Calculated properties

At the r²SCAN+rVV10 level, the Mo interstitial defect inside an unsupported 2H-MoS₂ monolayer with 2% in-plane biaxial tensile strain (remark: not checked against measurements) shows a defect formation energy in the neutral charge state, with the Mo chemical potential set by bcc Mo of 3.53 eV, a neutral defect formation energy (Mo-rich) of 3.53 eV and a neutral defect formation energy (S-rich) of 6.27 eV.